With r²SCAN, we obtain for La incorporated on the Al sublattice paired with H in an interstitial position (La_Al–H_i) in α-Al2O3 (#167) (charge -1, atom: Al with 1 H at 1.70 Å and 6 O at 1.85 to 2.20 Å, 1.7 Å from the defect) a QTAIM atomic charge of Al in the ground state of 2.50 e and a change in Al Bader charge relative to the perfect crystal of -0.01 e.